Q: What does HISS give for a Co dopant on a Hf site in monoclinic hafnium dioxide [P2₁/c] (spin-polarized, total moment 3 μB at charge state +2 and 2 μB at charge state +1, not the lowest-energy structure but a metastable one at charge state +1) (remark: the same atoms are lower as another defect; the spin is unsure; the host itself traps this carrier about as well; this method missed its lab check)?
A: The (+1/+2) level relative to the valence band maximum is 0.96 eV and the (+1/+2) level's depth below the conduction band minimum is 5.61 eV.